Computed values

alpha-quartz GeO2 (P3121), Y on Ge's site next to Y on Ge's site, charge 0, atom: Y with 7 O at 2.10 to 3.02 Å, part of the defect; DFT-r2SCAN; QTAIM atomic charge of Y in the ground state: 2.25 e
titanium trialuminide (I4/mmm), vacancy-assisted Y migration, on Al's site, paired with a vacancy of Al; DFT-r2SCAN; yttrium Bader net charge in the minimum-energy state: 1.14 e; local magnetic moment on Y in the most stable configuration: 0.19 μ_B; relaxation volume in the lowest-energy state: 8.0 Å^3; shortest Y-Ti distance in the lowest-energy state: 2.70 angstrom; shortest Y-Al distance in the lowest-energy state: 2.86 angstrom
a-C:H (36% H) containing one added Y atom, charge +2, mean over cells' lowest sites; DFT-r2SCAN (remark: the glass is a bond-switching model; charge or spin leaves the guest in some cells); net atomic charge of Y from Bader analysis: 1.93 e; total spin magnetic moment: 1 μ_B
iridium monosilicide (Pnma), Y_Ir defect; DFT-r2SCAN; q_Bader(Y): 1.64 e; Y site moment, m(Y): 0 μ_B; Ω_rel: 15.7 Å^3; shortest Y-Si interatomic distance: 2.69 angstrom; shortest Y-Ir interatomic distance: 2.78 angstrom
hydroxylated (111) surface of bixbyite-type Y2O3 with a bridging OH coverage of 3.1 nm⁻², surface Y atom (bonded to 6 O, and to O of the adsorbate; 1.5 Å below the adsorbate-free surface's top heavy atom; one of 2 alike) beside reacted HCOOH (split into CHO2 (on Y) and H (on O)), coverage 0.52 per nm²; r2SCAN on r2SCAN+rVV10 geometries (remark: other products may be lower); Q_Bader of Y (ground state): 2.23 e; final-state partial charge on Y from Bader analysis, including the charge of the core hole: 2.53 e
scandium trialuminide (Pm-3m), vacancy-assisted Y migration, starting from Y on Al's site and a vacancy of Al, whose lowest pair has Y moved to Sc's site; DFT-r2SCAN; QB(Y, TS) from Bader charge analysis: 1.07 e; magnetic moment of Y at the transition state: 0 μ_B; V_rel (saddle point): 21.5 Å^3; shortest Y–Al separation in the transition-state geometry: 2.93 angstrom; shortest Y–Sc separation in the transition-state geometry: 2.99 angstrom
additional yttrium atom in the amorphous Ti42Si8N50 matrix, relaxed from the largest voids, mean over sites; DFT-r2SCAN (remark: a learned potential made the glass); QB(Y) at the TS of the lowest-Ea hop: 1.90 e; Bader volume of Y at the saddle point of the lowest-barrier hop: 13.6 Å^3; atomic magnetic moment of Y at the saddle of the minimum-barrier hop: 0 μ_B; distance from Y to its nearest atom at the easiest hop's saddle: 2.18 angstrom